SnCuIrRh (F-43m, cubic) | DFT-PBEsol | magnetization M: 0.0 μB/atom
In₈NiK (Fm-3m, cubic) | DFT-r2SCAN | magnetization M: 0.0 μB/atom